{"formula": "IrRh2W", "sg": "Ama2", "xc": "r²SCAN", "N(E_F) [per eV per atom]": 0.68}
{"formula": "RhNiTiGe", "sg": "I-4m2", "xc": "r²SCAN", "N(E_F) [per eV per atom]": 0.15}